trigonal CoPtPd2Si5 (space group P3m1) by HSE06 hybrid DFT → density of states N(E) averaged over approximately E_F ± 0.2 eV 0.285 states/eV per atom